DFT results

1T-VSe2 in P-3m1 by LDA → density of states within about 0.4 eV of the Fermi level 0.742 states/eV per atom, spin polarisation near the Fermi level 7.73 %, largest spin moment on one atom 0.491 μB
SnZn2HgS4 in P-42m by LDA → energy of formation -0.50 eV per atom
NiAs-type ScTe in P63/mmc by HSE06 → calculated band gap 0.00 eV
MgMoPd6 in P4/mmm, v_Pd× (next to 2 Mg, 2 Mo and 8 Pd), calculated in a cell of 32 atoms by PBEsol → density of states within about 0.4 eV of the Fermi level 0.606 states/eV per atom
γ2-Mn5Al8 in R3m, Mo substituting for Mn (next to 7 Al and 5 Mn), 1 in 10 by PBEsol+DMFT → largest lasting moment of a d shell in the paramagnet 2.296 μB, largest instantaneous moment of a d shell 2.854 μB
La2YRhPd2Sn3(010) in Amm2, 6.5 Å thin film by PBEsol → work function 2.62 eV
NbRh2Pd in P4/mmm, Au substituting for Pd, 1 in 8 by LDA → density of states within about 0.4 eV of the Fermi level 0.634 states/eV per atom
WIr2In(110) in P4/mmm, 8.1 Å thin film by r2SCAN → surface energy 2.31 J/m²
ZrPdSn in Pnma, (010) surface, 9.0 Å film by vdW-DF3-opt2 → work function 4.59 eV
MgHfNi4 in F-43m, Ni_Mg×, calculated in a cell of 24 atoms by r2SCAN → mean outward shift of the defect site's first shell of neighbours -0.038 Å, largest shift of a host atom 0.164 Å
HfTe5 in Cm, ultrathin sheet, 3-layer-thick film by LDA → density of states within about 0.2 eV of the Fermi level 0.046 states/eV per atom
Zr2CrN3(010) in Immm, 9.0 Å thin film by optPBE-vdW (remark: doubtful) → spin polarisation near the Fermi level -44.24 %